Simulation summary

r2SCAN predicts that Pb4Ge2TeSe5 (space group C2/m) (remark: doubtful: the cell and its end members may not have kept one structure) has an energy of mixing ΔE$_{mix}$ (reference states: Pb$_{2}$GeTe$_{3}$ and Pb$_{2}$GeSe$_{3}$, both in space group Immm) of 3.569 meV/atom.